Computed values

Compound & Space group & Case & Method & Density of states within about 0.4 eV of the Fermi level [states/eV per atom] \\
\hline
Sr$_{2}$Sc$_{2}$Bi$_{2}$S & #139 & neutral antisite strontium on the bismuth sublattice (Sr$_{Bi}$), 35-atom simulation cell & PBEsol & 1.006 \\